Simulation summary

Within rev-vdW-DF2, Co(tmeda)Cl adsorbed on Al/Co-terminated CoAl(110) (tmeda: tetramethylethylenediamine) (remark: some starts fell apart, so it may be short-lived) is found to have a net Bader charge of the adsorbate of -0.54 e, an adsorption-induced work function change at a coverage of one adsorbate per 1.6 nm² of -1.30 eV and an upper end of the adsorbate's harmonic vibrational spectrum of 3045 1/cm.

The Al(Ti) defect in tetragonal SrTiO3 [I4/mcm, tetragonal] (charge +1, spin 1, about C1 symmetry, nucleus: O with 1 Al at 1.87 Å, 1 Ti at 2.04 Å and 4 Sr at 2.76 to 2.81 Å, 2.58 Å from the atom with the most spin) was studied in HSE06 (remark: some of the distortion may be the host's own), where its smallest-magnitude principal value of the ¹⁷O hyperfine tensor equals 3.55 MHz, its intermediate-magnitude principal value of the ¹⁷O hyperfine tensor equals -21.3 MHz, its ¹⁷O A-tensor eigenvalue of largest magnitude equals -27.3 MHz and its core contribution to the ¹⁷O Fermi contact term equals 15.8 MHz.

Within ωB97M-V/SMD//B3LYP-D4 with no outer waters, the aqueous complexation equilibrium Ag(NH3)(H2O)3⁺ + NH3 = Ag(NH3)2⁺ + 3 H2O (remark: this method missed its lab check; the method's mean absolute error on like measurements is 8.1 log units) is found to have a log10 of the stability constant at 25 °C of 9.1 and a standard molar Gibbs energy of reaction at 25 °C of -51.8 kJ mol⁻¹.

Within r2SCAN+rVV10, the reaction C5H14NSi* + H2O → SiMe3(NMe2) + OH* at a full inhibitor layer of (dimethylamino)trimethylsilane (bound by SiMe3(NMe2) → SiC5H14N* + ½ H2; 2.0 per nm²) on clean (110) surface of molybdenum (1.54 nm² of surface per supercell) (remark: this method missed its lab check on layers' densities and losses; includes a rearrangement of the surface) is found to have a transition-state energy relative to the adsorbed state of 0.58 eV.

Within r2SCAN (VASP), Si replacing Ga at the coherent twin interface with (111) twin plane in GaAs [F-43m, cubic] (rotation twin, charge state +1, relative to the same bulk site on the lower-energy side of the polar boundary) (remark: not checked against measurements; uncertain by about 0.005 eV from the potential step across the fault) is found to have a segregation energy E_seg (negative if favourable) in locally hexagonal stacking, 1.2 Å from the fault centre on the anion-face side of 0.004 eV, an E_seg (cubic stacking, 2.0 Å from the fault midplane toward the cation face) of -0.017 eV, a relative energy of the site in a cubic-stacked layer 4.5 Å from the fault centre towards the anion-terminated face of 0.000 eV and an E_seg (cubic stacking, 5.3 Å from the fault midplane toward the cation face) of -0.002 eV.

The As(O) defect in β-Ga2O3 (O site in a shell of 3 Ga, mean radius 1.91 Å, charge states +1 and 0 with net moments of 0 μB and 1 μB respectively, the +1 state being metastable) was studied in r²SCAN (remark: a lower electronic state was found; one charge is never the lowest (negative U); such values missed their lab check), where its lattice relaxation energy in charge state +1, starting from the relaxed structure of charge state 0 equals 1.44 eV.

An O atom (bonded to 3 In and 1 Zn; 2.61 Å from the defect) at an O vacancy holding one H (charge +1; as H on metal; the missing O was bonded to 2 In and 2 Zn; nearest metals Zn at 2.0 Å, In at 2.3 Å, Zn at 2.4 Å, In at 2.5 Å and Zn at 2.9 Å) in amorphous In-Ga-Zn oxide (In:Ga:Zn = 5:1:6) was studied in HSE06 on r2SCAN geometries (remark: such values missed their lab check; a learned potential made the glass; the sign means little, as η is near 1), where its electric quadrupole coupling constant C_Q of the O-17 nucleus equals -1.68 MHz.

O-deficient site (V_O) with added S close to the a-HfO2/a-InGaZn4O7 interface (in the amorphous InGaZn4O7, 0.6 Å away from interface 1) was studied in TASK (remark: one site in one model; the glass itself may hold the carrier; includes a wider rearrangement of the stack; the same calculation in HSE06 missed its lab check), where its ε(+4/0) − E_VBM, a-InGaZn4O7 equals 0.96 eV and its ε(+2/0) − E_VBM, a-InGaZn4O7 equals 0.91 eV.